Calculated properties

[r²SCAN+rVV10] Br₃Cl₃Rb₂Sn in Fmm2, neutral interstitial chlorine (Clᵢ), 36-atom simulation cell, with respect to the elemental phases (remark: doubtful: it includes the strain energy of another functional's geometry): defect formation energy = 1.69 eV
[MACE-MPA-0 (machine-learned potential)] O₆Sc₂SiZn in P2₁/c, neutral zinc vacancy (VZn), 40-atom simulation cell, with respect to the elemental phases: defect formation energy = 3.51 eV
[PBEsol] CGe₂Si₃ in P3m1, neutral carbon vacancy (VC), 24-atom simulation cell, with respect to the elemental phases (remark: doubtful): defect formation energy = -1.36 eV
[SCAN] B₂Co₃Y in P6/mmm, neutral cobalt on the boron site (CoB), 36-atom simulation cell, with respect to the elemental phases (remark: doubtful: it includes the strain energy of another functional's geometry): defect formation energy = 1.84 eV
[LDA] Ga4SeS3 in P3m1, neutral S-on-Se antisite, 32-atom cell, from the pure elements (remark: doubtful: it includes the strain energy of another functional's geometry): defect formation energy = -0.54 eV
[PBEsol] rhombohedral bismuth ferrite in R3c, neutral oxygen vacancy (VO), 40-atom simulation cell, with respect to the elemental phases: defect formation energy = 3.48 eV
[MACE-MPA-0 (machine-learned potential)] In₆LaLi in P4/mmm, neutral lanthanum on the lithium site (LaLi), 32-atom simulation cell, with respect to the elemental phases: defect formation energy = -1.03 eV
[PBE] IrPdPt₂Si₄ in Pm, neutral palladium vacancy (VPd), (001) biaxial strain ε = +2% (indexed on the ordered crystal's axes), 32 atoms per cell, elemental reference states: defect formation energy = 2.19 eV
[PBE] orthorhombic iron ditelluride, neutral iron vacancy (VFe), supercell of 24 atoms, under tellurium-rich conditions: defect formation energy = 0.68 eV
[PET-OMAD-S (machine-learned potential)] TlGaPAs in R3m, neutral As-on-Ga antisite, 28-atom cell, from the pure elements: defect formation energy = 1.60 eV
[MACE-MPA-0 (machine-learned potential)] gold, neutral boron interstitial (Bᵢ), 27-atom simulation cell, with respect to the elemental phases: defect formation energy = 1.65 eV
[r²SCAN+D4] defect chalcopyrite CdIn2Se4 in I-4, neutral Cd interstitial, 35-atom cell, from the pure elements (remark: doubtful: it includes the strain energy of another functional's geometry): defect formation energy = 1.56 eV
[LDA] MoSSe in P6̄m2, neutral molybdenum on the selenium site (MoSe), 24-atom simulation cell, with respect to the elemental phases (remark: doubtful: it includes the strain energy of another functional's geometry): defect formation energy = 5.27 eV
[PBE] cubic perovskite CsCaF3 in Pm-3m, neutral O interstitial, 35-atom cell, from the pure elements: defect formation energy = 2.76 eV
[LAK] BaPbSSe in R3m, neutral Se vacancy, 28-atom cell, from the pure elements (remark: doubtful: it includes the strain energy of another functional's geometry): defect formation energy = 3.27 eV
[PBE] As₂Ga₂InSb in P3m1, neutral interstitial gallium (Gaᵢ), 24-atom simulation cell, with respect to the elemental phases (remark: doubtful: it includes the strain energy of another functional's geometry): defect formation energy = 2.14 eV
[PBE] CoFe in R3̄m, neutral iron vacancy (VFe), supercell of 32 atoms, under iron-rich conditions: defect formation energy = 1.61 eV
[MACE-MPA-0 (machine-learned potential)] InN₄Sc₂Y in I4̄m2, neutral scandium on the indium site (ScIn), 32-atom simulation cell, with respect to the elemental phases: defect formation energy = -4.41 eV
[r²SCAN] MoO₅P in P4/n, neutral phosphorus on the molybdenum site (PMo), 28-atom simulation cell, with respect to the elemental phases (remark: doubtful: it includes the strain energy of another functional's geometry): defect formation energy = 2.63 eV
[WC] TiVO4 in Cmmm, neutral Ti vacancy, 24-atom cell, from the pure elements (remark: doubtful: it includes the strain energy of another functional's geometry): defect formation energy = 8.07 eV
[PBEsol+D3(BJ)] Al₄As₂PSb in I4̄, neutral arsenic vacancy (VAs) (site 1 of 2), 32-atom simulation cell, with respect to the elemental phases (remark: doubtful: it includes the strain energy of another functional's geometry): defect formation energy = 3.86 eV
[SevenNet-0 (machine-learned potential)] GeSi₁₁ in P3m1, neutral germanium vacancy (VGe), supercell of 48 atoms, under silicon-rich conditions: defect formation energy = 2.36 eV
[PBE] Ge₃Pd₃PtSi in Pm, neutral silicon vacancy (VSi), 32-atom simulation cell, with respect to the elemental phases: defect formation energy = 1.16 eV
[PET-OMAD-S (machine-learned potential)] ordered Ti₀.₅Zr₀.₅N in P4/mmm, neutral hydrogen interstitial (Hᵢ), 32-atom simulation cell, with respect to the elemental phases: defect formation energy = 1.50 eV
[PBE] tungsten diselenide, neutral tungsten on the selenium site (WSe) in a sheet, supercell of 36 atoms, under tungsten-rich conditions: defect formation energy = 5.38 eV
[PBEsol] α-tantalum hemicarbide, neutral interstitial carbon (Cᵢ), (0001) biaxial strain ε = -1.5%, 27-atom cell, C-rich limit: defect formation energy = -0.54 eV
[PBE] ordered Cs₀.₇₅Rb₀.₂₅Cl in Cmmm, neutral rubidium on the cesium site (RbCs) (site 2 of 2), 32-atom simulation cell, with respect to the elemental phases: defect formation energy = 0.09 eV
[PBE] Al₂AsIn₃Sb₄ in Cm, neutral indium on the aluminum site (InAl) (next to 4 Sb), 30-atom simulation cell, with respect to the elemental phases (remark: doubtful): defect formation energy = 0.14 eV
[PBE] CoHf₃Hg₂Y₃ in Amm2, neutral yttrium on the mercury site (YHg), 27-atom simulation cell, with respect to the elemental phases (remark: doubtful: it includes the strain energy of another functional's geometry): defect formation energy = 1.42 eV
[optB88-vdW] ordered Si₀.₂₅Ge₀.₇₅ in P6̄m2, neutral germanium vacancy (VGe) (site 2 of 3), supercell of 32 atoms, under silicon-rich conditions (remark: doubtful: it includes the strain energy of another functional's geometry): defect formation energy = 1.55 eV
[PBE] MgTe₄Y₂ in P6̄m2, neutral yttrium on the magnesium site (YMg), 28-atom simulation cell, with respect to the elemental phases: defect formation energy = -0.60 eV
[PBEsol] silicon ditelluride, neutral silicon on the tellurium site (SiTe) in a sheet, supercell of 36 atoms, under tellurium-rich conditions (remark: doubtful: it includes the strain energy of another functional's geometry): defect formation energy = 0.25 eV